Within DFT-HSE06, tetragonal CuMg7O8 [P4/mmm, #123] is found to have a smallest principal electron effective mass of 0.81 m_0, a m_e* (heaviest direction) of 6.5 m_0, a conduction-band density-of-states effective mass of 0.88 m_0, a N_C (300 K) of 2.1e+19 cm^-3, a hole eff. mass of 0.77 m_0 and a hole effective mass along the lightest direction of 0.51 m_0.
Within HSE06 + SOC, β-BaZn2As2 is found to have a smallest principal electron effective mass of 0.19 m_0, a m_e* (heaviest direction) of 1.2 m_0, a conduction-band density-of-states effective mass of 0.34 m_0, a N_C (300 K) of 5e+18 cm^-3, a hole eff. mass of 0.28 m_0 and a hole effective mass along the lightest direction of 0.13 m_0.
LaPtO3 [Pbcm] was studied in DFT-HSE06, where its smallest principal electron effective mass equals 0.86 m_0, its conduction-band density-of-states effective mass equals 5.4 m_0, its N_C (300 K) equals 3.1e+20 cm^-3, its hole eff. mass equals 4.8 m_0, its hole effective mass along the lightest direction equals 3.3 m_0 and its hole effective mass along the heaviest direction equals 9.0 m_0.
Within HSE06 + SOC, tetragonal CuIn3As2Se2 [P-4m2, #115] is found to have a smallest principal electron effective mass of 0.050 m_0, a m_e* (heaviest direction) of 0.054 m_0, a conduction-band density-of-states effective mass of 0.046 m_0, a N_C (300 K) of 2.5e+17 cm^-3, a hole eff. mass of 0.67 m_0 and a hole effective mass along the lightest direction of 0.66 m_0.
Within DFT-HSE06, monoclinic Cu3Mn(PO4)4 [Pm, #6] is found to have a smallest principal electron effective mass of 0.30 m_0, a m_e* (heaviest direction) of 33 m_0, a conduction-band density-of-states effective mass of 1.3 m_0, a N_C (300 K) of 3.6e+19 cm^-3, a hole eff. mass of 1.5 m_0 and a hole effective mass along the lightest direction of 0.50 m_0.
Within HSE06 + SOC, orthorhombic CuHg2InS4 [Pmn21, #31] is found to have a smallest principal electron effective mass of 0.096 m_0, a m_e* (heaviest direction) of 0.11 m_0, a conduction-band density-of-states effective mass of 0.095 m_0, a N_C (300 K) of 7.3e+17 cm^-3, a hole eff. mass of 1.3 m_0 and a hole effective mass along the lightest direction of 1.1 m_0.
Within DFT-HSE06, Ir3S8 [R-3] is found to have a smallest principal electron effective mass of 0.66 m_0, a m_e* (heaviest direction) of 14 m_0, a conduction-band density-of-states effective mass of 2.0 m_0, a N_C (300 K) of 7.3e+19 cm^-3, a hole eff. mass of 2.0 m_0 and a hole effective mass along the lightest direction of 1.6 m_0.
monoclinic BaRu2O8 [C2/m, #12] was studied in DFT-HSE06, where its smallest principal electron effective mass equals 1.5 m_0, its m_e* (heaviest direction) equals 16 m_0, its conduction-band density-of-states effective mass equals 3.2 m_0, its N_C (300 K) equals 1.4e+20 cm^-3, its hole eff. mass equals 3.9 m_0 and its hole effective mass along the lightest direction equals 2.2 m_0.